Computed values

crystal; space group; case; theory; remark; result
ZnBe3Se4; P-43m; at 600 K; r2SCAN; -; "median mean free path Λ of thermal energy carriers 66 nm; median group speed of heat-conducting phonon modes 2.7 km/s; κ-weighted median phonon relaxation time 19 ps"
Ga2 N4 Sr3; Pnna; T = 600 K; r2SCAN; -; "cubic anharmonic force as a percentage of the harmonic force at classical thermal displacements 23; Γ_4ph as a percentage of Γ_total for heat-carrying phonons 11; percent of lattice heat conduction due to interband phonon tunneling 36"
Ag2PdCl4; Cmce; holes; HSE06 + SOC; -; "Seebeck coefficient α for a doping density of 1e+18/cm³ at 300 K 556 μV/K; Seebeck coefficient α for a doping density of 1e+19/cm³ at 300 K 362 μV/K; Seebeck coefficient α for a doping density of 1e+20/cm³ at 300 K 189 μV/K; Seebeck coefficient α for a doping density of 1e+21/cm³ at 300 K 83 μV/K"
Mg1 Se8 Zn7; F-43m; hole transport; PBEsol on HSE06 bands + SOC; -; "total density-of-states effective mass at 300 K 1.1 m_0; effective density of states (300 K) 2.9 ×10¹⁹ per cm³; modeled Seebeck coefficient at a carrier concentration of 1 × 10¹⁸ cm⁻³ and 300 K 460 μV/K; calculated maximum power factor S²σ at T = 300 K 8.8 μW/(cm K²); electronic dielectric constant 5.90; static dielectric constant 9.0"
Co1 F12 Ta2; P-1; -; r2SCAN+U+rVV10 and HSE06; -; "electronic dielectric constant 2.27; ionic dielectric constant 3.21; refraction index 1.51; double refraction 0.008; below-bandgap Fresnel reflectance 0.041; high-frequency polarizability α_∞ 13.9 Å³ per formula unit"
K4Ru(NO2)6 (potassium hexanitroruthenate(II)); R-3; hole transport; r2SCAN + SOC; The holes are so heavy that they may hop rather than move in bands, which the calculation assumes; "highest power factor normalised by the relaxation time at 300 K 0.62 ×10¹⁰ W/(m K² s); highest power factor normalised by the relaxation time at 600 K 0.61 ×10¹⁰ W/(m K² s); highest power factor normalised by the relaxation time at 900 K 1.2 ×10¹⁰ W/(m K² s)"
Sr2InAlS5; Cmc21; -; r2SCAN; -; wavenumber of the highest-lying longitudinal polar phonon 512 cm^-1
Ca1 Cs1 N3 O6; R3; conduction electrons; r2SCAN + SOC; The electrons are so heavy that they may hop rather than move in bands, which the calculation assumes; "Seebeck coefficient α for a doping density of 1e+18/cm³ at 300 K -756 μV/K; Seebeck coefficient α for a doping density of 1e+19/cm³ at 300 K -558 μV/K; Seebeck coefficient α for a doping density of 1e+20/cm³ at 300 K -360 μV/K; Seebeck coefficient α for a doping density of 1e+21/cm³ at 300 K -169 μV/K"